NaI(110) covered by CuAlS₂(110) | r2SCAN+rVV10 | interface separation energy 0.341 J m⁻² | minimum interfacial distance 2.71 Å | interface dipole 1.37 eV